Relaxed structures from a DFT study of P at the coincidence interface of Ru(0001) with TiN(001)

They can include metastable forms and reference structures, such as a clean host or a free molecule. Learned potentials proposed many of the starting structures, and made any amorphous part.

A slab (N44PRu96Ti44), relaxed in r2SCAN with the first 38 atoms held:
185
Lattice="-2.7043 9.368 0 -10.8172 0 0 0 0 32.19" pbc="T T F"
N -4.201 0.799 12.841
Ti -6.295 1.341 12.812
Ti -3.885 2.95 12.849
N -5.932 3.42 12.803
Ti -7.97 3.885 12.824
Ti -5.561 5.494 12.841
N -7.658 6.037 12.838
N -5.207 7.596 12.832
Ti -7.274 8.098 12.827
N -9.36 8.602 12.834
Ti -2.168 0.465 12.855
N -8.354 1.766 12.853
N -1.807 2.53 12.89
N -10.05 4.297 12.887
Ti -1.456 4.745 12.945
N -3.506 5.061 12.86
Ti -9.691 6.379 12.852
N -11.797 6.827 12.91
Ti -3.165 7.312 12.892
Ti -11.395 8.887 12.901
N -2.778 9.357 12.914
Ti -10.409 2.086 12.95
Ru -7.976 2.171 14.945
Ru -5.228 7.061 14.946
Ru -3.906 0.036 14.987
Ru -2.406 2.287 15.001
Ru -9.383 4.516 14.982
Ru -3.836 4.66 14.959
Ru -7.951 6.779 14.987
Ru -9.302 9.159 14.955
Ru -5.298 2.245 15.125
Ru -6.622 4.506 15.125
Ru -3.728 9.281 15.093
Ru -10.725 6.883 15.151
Ru -2.468 6.917 15.277
Ru -12.013 9.252 15.31
Ru -10.657 2.24 15.373
Ru -11.979 4.565 15.367
N -2.115 0.433 6.516
N -6.299 1.29 6.502
N -10.48 2.141 6.518
N -3.836 2.988 6.51
N -8.022 3.844 6.506
N -1.379 4.691 6.52
N -5.558 5.544 6.503
N -9.744 6.398 6.514
N -3.098 7.245 6.52
N -7.282 8.101 6.501
N -11.465 8.955 6.518
Ti -0.028 0.012 6.684
Ti -4.201 0.86 6.662
Ti -8.398 1.716 6.674
Ti -1.743 2.567 6.683
Ti -5.929 3.415 6.655
Ti -10.116 4.267 6.681
Ti -3.462 5.118 6.676
Ti -7.658 5.971 6.661
Ti -11.83 6.822 6.683
Ti -5.185 7.671 6.668
Ti -9.378 8.53 6.667
N -4.208 0.861 8.631
Ti -6.301 1.29 8.649
N -8.392 1.712 8.649
N -5.929 3.416 8.622
Ti -5.556 5.542 8.648
N -7.65 5.971 8.631
N -5.189 7.674 8.642
Ti -7.281 8.099 8.648
N -9.373 8.526 8.64
N -0.027 0.012 8.661
Ti -2.118 0.436 8.665
Ti -10.481 2.136 8.674
N -1.746 2.567 8.664
Ti -3.837 2.986 8.656
Ti -8.022 3.848 8.653
N -10.112 4.267 8.663
Ti -1.377 4.697 8.676
N -3.466 5.121 8.652
Ti -9.741 6.398 8.662
N -11.831 6.822 8.659
Ti -3.099 7.254 8.673
Ti -11.465 8.948 8.672
Ti -4.198 0.841 10.709
Ti -8.397 1.725 10.736
Ti -5.926 3.42 10.7
Ti -3.467 5.105 10.74
Ti -7.655 5.995 10.707
Ti -5.185 7.648 10.725
Ti -9.379 8.551 10.722
Ti -0.029 0.018 10.756
N -2.116 0.431 10.781
N -6.299 1.293 10.754
N -10.481 2.142 10.818
Ti -1.742 2.575 10.77
N -3.837 2.98 10.771
N -8.021 3.852 10.761
Ti -10.118 4.257 10.773
N -1.377 4.691 10.819
N -5.56 5.54 10.761
N -9.742 6.401 10.781
Ti -11.83 6.812 10.754
N -3.097 7.245 10.801
N -7.282 8.101 10.756
N -11.467 8.955 10.802
Ru -6.587 7.726 17.113
Ru -7.897 0.671 17.227
Ru -5.228 0.677 17.154
Ru -2.519 0.674 17.179
Ru -6.59 2.997 17.204
Ru -3.879 3.025 17.193
Ru -7.929 5.329 17.177
Ru -5.233 5.387 17.168
Ru -9.265 7.673 17.159
Ru -3.896 7.7 17.21
Ru -9.248 3.031 17.278
Ru -10.599 5.376 17.301
Ru -2.553 5.354 17.303
Ru -11.977 7.713 17.338
Ru -10.645 0.68 17.355
Ru -1.204 3.008 17.35
Ru -5.228 2.232 19.339
Ru -6.576 4.581 19.338
Ru -3.907 4.572 19.34
Ru -7.924 6.921 19.325
Ru -5.25 6.926 19.327
Ru -9.269 9.254 19.329
Ru -6.589 9.263 19.322
Ru -7.925 2.229 19.36
Ru -2.561 2.223 19.359
Ru -10.628 2.254 19.403
Ru -11.989 4.593 19.392
Ru -9.274 4.581 19.372
Ru -10.622 6.927 19.378
Ru -2.542 6.927 19.38
Ru -11.975 9.275 19.396
Ru -3.906 9.259 19.361
Ru -10.647 0.678 21.506
Ru -7.926 0.68 21.51
Ru -5.231 0.679 21.498
Ru -2.535 0.68 21.524
Ru -9.283 3.017 21.528
Ru -6.58 3.022 21.485
Ru -3.886 3.023 21.525
Ru -1.187 3.019 21.503
Ru -10.64 5.363 21.52
Ru -7.926 5.368 21.49
Ru -5.238 5.369 21.495
Ru -2.536 5.361 21.496
Ru -11.992 7.701 21.517
Ru -9.276 7.704 21.491
Ru -6.586 7.707 21.48
Ru -3.891 7.706 21.496
Ru -7.93 2.238 23.646
Ru -9.285 4.586 23.639
Ru -6.584 4.582 23.647
Ru -3.886 4.597 23.612
Ru -10.636 6.925 23.648
Ru -7.941 6.928 23.645
Ru -5.239 6.928 23.645
Ru -11.993 9.271 23.649
Ru -9.298 9.26 23.612
Ru -6.591 9.261 23.646
Ru -3.874 9.261 23.617
Ru -10.645 2.238 23.655
Ru -5.239 2.238 23.654
Ru -2.533 2.241 23.655
Ru -12.002 4.585 23.657
Ru -2.534 6.922 23.65
Ru -10.635 0.679 25.682
Ru -7.944 0.68 25.685
Ru -9.293 3.021 25.691
Ru -6.616 3.04 25.693
Ru -1.148 3.036 25.693
Ru -10.645 5.365 25.689
Ru -7.934 5.361 25.687
Ru -5.243 5.363 25.685
Ru -2.528 5.369 25.683
Ru -11.994 7.698 25.684
Ru -9.29 7.707 25.686
Ru -6.586 7.661 25.693
Ru -3.885 7.707 25.68
Ru -5.221 0.683 25.753
Ru -2.547 0.681 25.751
Ru -3.887 3.011 25.755
P -3.88 1.463 27.479

A slab (N44PRu95Ti44), relaxed in r2SCAN with the first 38 atoms held:
184
Lattice="-2.7043 9.368 0 -10.8172 0 0 0 0 32.19" pbc="T T F"
N -4.201 0.799 12.841
Ti -6.295 1.341 12.812
Ti -3.885 2.95 12.849
N -5.932 3.42 12.803
Ti -7.97 3.885 12.824
Ti -5.561 5.494 12.841
N -7.658 6.037 12.838
N -5.207 7.596 12.832
Ti -7.274 8.098 12.827
N -9.36 8.602 12.834
Ti -2.168 0.465 12.855
N -8.354 1.766 12.853
N -1.807 2.53 12.89
N -10.05 4.297 12.887
Ti -1.456 4.745 12.945
N -3.506 5.061 12.86
Ti -9.691 6.379 12.852
N -11.797 6.827 12.91
Ti -3.165 7.312 12.892
Ti -11.395 8.887 12.901
N -2.778 9.357 12.914
Ti -10.409 2.086 12.95
Ru -7.976 2.171 14.945
Ru -5.228 7.061 14.946
Ru -3.906 0.036 14.987
Ru -2.406 2.287 15.001
Ru -9.383 4.516 14.982
Ru -3.836 4.66 14.959
Ru -7.951 6.779 14.987
Ru -9.302 9.159 14.955
Ru -5.298 2.245 15.125
Ru -6.622 4.506 15.125
Ru -3.728 9.281 15.093
Ru -10.725 6.883 15.151
Ru -2.468 6.917 15.277
Ru -12.013 9.252 15.31
Ru -10.657 2.24 15.373
Ru -11.979 4.565 15.367
N -2.115 0.434 6.516
N -6.3 1.29 6.502
N -10.48 2.141 6.518
N -3.836 2.988 6.51
N -8.023 3.845 6.506
N -1.38 4.692 6.52
N -5.558 5.544 6.503
N -9.744 6.398 6.513
N -3.099 7.245 6.52
N -7.282 8.102 6.501
N -11.465 8.955 6.518
Ti -0.028 0.012 6.684
Ti -4.2 0.86 6.661
Ti -8.398 1.716 6.674
Ti -1.742 2.568 6.682
Ti -5.93 3.415 6.655
Ti -10.115 4.267 6.681
Ti -3.462 5.118 6.676
Ti -7.658 5.971 6.661
Ti -11.831 6.822 6.683
Ti -5.185 7.671 6.668
Ti -9.379 8.53 6.667
N -4.208 0.861 8.631
Ti -6.302 1.29 8.649
N -8.392 1.712 8.649
N -5.929 3.416 8.622
Ti -5.557 5.542 8.648
N -7.65 5.972 8.631
N -5.189 7.674 8.642
Ti -7.281 8.1 8.648
N -9.373 8.526 8.64
N -0.027 0.012 8.661
Ti -2.118 0.436 8.665
Ti -10.481 2.136 8.674
N -1.746 2.567 8.664
Ti -3.837 2.987 8.656
Ti -8.022 3.848 8.653
N -10.112 4.267 8.663
Ti -1.377 4.697 8.676
N -3.466 5.121 8.652
Ti -9.741 6.398 8.662
N -11.831 6.822 8.659
Ti -3.099 7.254 8.673
Ti -11.465 8.948 8.672
Ti -4.198 0.841 10.709
Ti -8.397 1.725 10.735
Ti -5.926 3.42 10.699
Ti -3.467 5.105 10.739
Ti -7.655 5.995 10.707
Ti -5.185 7.647 10.724
Ti -9.379 8.552 10.72
Ti -0.029 0.018 10.756
N -2.116 0.431 10.781
N -6.299 1.293 10.754
N -10.481 2.142 10.818
Ti -1.742 2.576 10.769
N -3.837 2.98 10.771
N -8.021 3.852 10.761
Ti -10.118 4.257 10.772
N -1.377 4.692 10.819
N -5.56 5.54 10.761
N -9.743 6.402 10.78
Ti -11.83 6.812 10.754
N -3.097 7.245 10.8
N -7.282 8.101 10.756
N -11.467 8.955 10.802
Ru -5.226 0.675 17.148
Ru -6.582 7.728 17.113
Ru -7.893 0.668 17.227
Ru -2.514 0.67 17.175
Ru -6.585 2.995 17.205
Ru -3.875 3.025 17.186
Ru -7.924 5.329 17.189
Ru -5.226 5.385 17.165
Ru -9.263 7.673 17.156
Ru -3.893 7.698 17.214
Ru -9.245 3.028 17.274
Ru -10.596 5.375 17.298
Ru -2.55 5.354 17.304
Ru -11.975 7.711 17.34
Ru -10.641 0.68 17.355
Ru -1.199 3.008 17.352
Ru -5.222 2.227 19.333
Ru -6.568 4.577 19.329
Ru -3.896 4.57 19.34
Ru -7.919 6.919 19.317
Ru -5.242 6.922 19.334
Ru -9.267 9.25 19.331
Ru -6.581 9.258 19.318
Ru -10.623 2.249 19.401
Ru -7.92 2.224 19.363
Ru -2.553 2.222 19.358
Ru -11.984 4.59 19.39
Ru -9.269 4.578 19.367
Ru -10.616 6.923 19.384
Ru -2.537 6.925 19.385
Ru -11.969 9.271 19.399
Ru -3.896 9.253 19.365
Ru -10.64 0.673 21.512
Ru -7.917 0.677 21.515
Ru -5.221 0.674 21.48
Ru -2.528 0.675 21.508
Ru -9.274 3.01 21.518
Ru -6.571 3.011 21.473
Ru -3.878 3.022 21.512
Ru -1.177 3.015 21.51
Ru -10.632 5.36 21.511
Ru -7.921 5.362 21.49
Ru -5.223 5.364 21.483
Ru -2.53 5.355 21.503
Ru -11.978 7.695 21.522
Ru -9.274 7.703 21.483
Ru -6.574 7.706 21.473
Ru -3.888 7.702 21.505
Ru -7.923 2.228 23.64
Ru -5.234 2.238 23.649
Ru -2.528 2.229 23.646
Ru -9.273 4.58 23.613
Ru -6.575 4.575 23.606
Ru -3.879 4.584 23.649
Ru -10.632 6.921 23.649
Ru -7.929 6.919 23.604
Ru -5.228 6.919 23.642
Ru -2.528 6.924 23.648
Ru -11.983 9.264 23.646
Ru -9.277 9.253 23.645
Ru -6.584 9.254 23.645
Ru -10.632 2.243 23.659
Ru -11.987 4.582 23.658
Ru -3.875 9.264 23.65
P -7.897 5.356 25.566
Ru -7.91 0.621 25.697
Ru -2.544 0.626 25.691
Ru -10.604 0.705 25.685
Ru -5.242 0.721 25.687
Ru -9.309 3.003 25.704
Ru -6.557 2.993 25.699
Ru -3.879 3.016 25.69
Ru -1.172 3.017 25.69
Ru -10.659 5.341 25.699
Ru -5.205 5.348 25.7
Ru -2.516 5.366 25.685
Ru -11.984 7.703 25.693
Ru -9.288 7.723 25.7
Ru -6.567 7.723 25.699
Ru -3.885 7.702 25.694

A slab (N44PRu96Ti44), relaxed in r2SCAN with the first 38 atoms held:
185
Lattice="-2.7043 9.368 0 -10.8172 0 0 0 0 32.19" pbc="T T F"
N -4.201 0.799 12.841
Ti -6.295 1.341 12.812
Ti -3.885 2.95 12.849
N -5.932 3.42 12.803
Ti -7.97 3.885 12.824
Ti -5.561 5.494 12.841
N -7.658 6.037 12.838
N -5.207 7.596 12.832
Ti -7.274 8.098 12.827
N -9.36 8.602 12.834
Ti -2.168 0.465 12.855
N -8.354 1.766 12.853
N -1.807 2.53 12.89
N -10.05 4.297 12.887
Ti -1.456 4.745 12.945
N -3.506 5.061 12.86
Ti -9.691 6.379 12.852
N -11.797 6.827 12.91
Ti -3.165 7.312 12.892
Ti -11.395 8.887 12.901
N -2.778 9.357 12.914
Ti -10.409 2.086 12.95
Ru -7.976 2.171 14.945
Ru -5.228 7.061 14.946
Ru -3.906 0.036 14.987
Ru -2.406 2.287 15.001
Ru -9.383 4.516 14.982
Ru -3.836 4.66 14.959
Ru -7.951 6.779 14.987
Ru -9.302 9.159 14.955
Ru -5.298 2.245 15.125
Ru -6.622 4.506 15.125
Ru -3.728 9.281 15.093
Ru -10.725 6.883 15.151
Ru -2.468 6.917 15.277
Ru -12.013 9.252 15.31
Ru -10.657 2.24 15.373
Ru -11.979 4.565 15.367
P -3.831 2.977 4.949
N -2.106 0.421 6.537
N -6.316 1.28 6.531
N -10.481 2.139 6.51
N -8.017 3.849 6.5
N -1.365 4.703 6.544
N -5.568 5.559 6.523
N -9.745 6.405 6.521
N -3.095 7.241 6.51
N -7.282 8.109 6.49
N -11.462 8.951 6.525
Ti -4.2 0.772 6.597
Ti -1.656 2.553 6.615
Ti -6.018 3.438 6.59
Ti -3.456 5.208 6.613
Ti -8.419 1.691 6.677
N -3.834 2.994 6.68
Ti -10.092 4.293 6.682
Ti -7.646 6.004 6.667
Ti -11.814 6.824 6.686
Ti -5.185 7.672 6.674
Ti -9.392 8.53 6.671
Ti -2.742 9.349 6.69
N -4.208 0.856 8.614
Ti -6.285 1.31 8.639
N -1.74 2.567 8.645
Ti -3.834 2.986 8.637
N -5.938 3.419 8.606
N -3.464 5.125 8.637
Ti -5.545 5.515 8.646
N -7.648 5.968 8.632
N -5.189 7.674 8.643
N -9.374 8.529 8.643
N -0.028 0.016 8.663
Ti -2.125 0.464 8.664
N -8.389 1.709 8.652
Ti -10.474 2.146 8.68
Ti -8.033 3.839 8.661
N -10.115 4.27 8.665
Ti -1.389 4.682 8.665
Ti -9.747 6.391 8.671
N -11.83 6.822 8.662
Ti -3.093 7.25 8.686
Ti -7.288 8.106 8.662
Ti -11.459 8.955 8.68
Ti -4.199 0.824 10.723
Ti -8.409 1.72 10.734
N -3.838 2.981 10.745
Ti -5.939 3.421 10.714
Ti -7.649 6.008 10.704
Ti -5.186 7.649 10.724
Ti -9.381 8.55 10.725
Ti -0.035 0.003 10.753
N -2.117 0.433 10.783
N -6.299 1.293 10.753
N -10.485 2.141 10.817
Ti -1.729 2.576 10.784
N -8.016 3.853 10.761
Ti -10.108 4.265 10.769
N -1.377 4.692 10.818
Ti -3.467 5.126 10.753
N -5.56 5.54 10.762
N -9.741 6.405 10.784
Ti -11.827 6.811 10.756
N -3.097 7.242 10.804
N -7.282 8.105 10.759
N -11.468 8.952 10.806
Ru -6.584 7.726 17.114
Ru -7.893 0.668 17.225
Ru -5.226 0.674 17.15
Ru -2.515 0.671 17.175
Ru -6.585 2.996 17.205
Ru -3.875 3.024 17.189
Ru -7.926 5.328 17.176
Ru -5.228 5.384 17.167
Ru -9.263 7.672 17.159
Ru -3.892 7.699 17.211
Ru -9.245 3.03 17.275
Ru -10.596 5.373 17.299
Ru -2.55 5.353 17.303
Ru -11.974 7.711 17.338
Ru -10.642 0.678 17.354
Ru -1.2 3.008 17.352
Ru -5.224 2.23 19.334
Ru -6.57 4.578 19.334
Ru -3.901 4.571 19.342
Ru -7.918 6.918 19.321
Ru -5.244 6.921 19.325
Ru -9.266 9.249 19.331
Ru -6.582 9.257 19.318
Ru -10.622 2.25 19.401
Ru -7.919 2.227 19.356
Ru -2.553 2.22 19.355
Ru -11.983 4.59 19.391
Ru -9.269 4.578 19.371
Ru -10.616 6.924 19.378
Ru -2.536 6.924 19.381
Ru -11.969 9.272 19.397
Ru -3.898 9.253 19.364
Ru -10.638 0.671 21.511
Ru -7.919 0.673 21.513
Ru -5.222 0.673 21.478
Ru -2.527 0.675 21.505
Ru -9.274 3.015 21.525
Ru -6.572 3.017 21.485
Ru -3.877 3.019 21.505
Ru -1.178 3.013 21.503
Ru -10.628 5.358 21.521
Ru -7.921 5.361 21.488
Ru -5.228 5.362 21.497
Ru -2.53 5.357 21.502
Ru -11.983 7.697 21.518
Ru -9.269 7.7 21.493
Ru -6.578 7.702 21.482
Ru -3.881 7.701 21.499
Ru -10.634 2.236 23.649
Ru -7.922 2.235 23.64
Ru -5.227 2.231 23.643
Ru -2.525 2.234 23.644
Ru -11.988 4.576 23.649
Ru -9.274 4.578 23.643
Ru -6.577 4.576 23.643
Ru -3.877 4.576 23.64
Ru -10.627 6.921 23.646
Ru -7.926 6.919 23.638
Ru -5.229 6.918 23.637
Ru -2.526 6.919 23.648
Ru -11.983 9.262 23.647
Ru -9.276 9.26 23.638
Ru -6.581 9.257 23.637
Ru -3.878 9.26 23.645
Ru -10.631 0.668 25.685
Ru -7.926 0.671 25.687
Ru -5.22 0.671 25.685
Ru -2.526 0.674 25.687
Ru -9.281 3.015 25.689
Ru -6.573 3.014 25.686
Ru -3.878 3.013 25.688
Ru -1.166 3.011 25.686
Ru -10.635 5.357 25.688
Ru -7.924 5.356 25.687
Ru -5.228 5.354 25.687
Ru -2.519 5.357 25.685
Ru -11.984 7.695 25.686
Ru -9.277 7.696 25.687
Ru -6.575 7.696 25.686
Ru -3.875 7.701 25.685
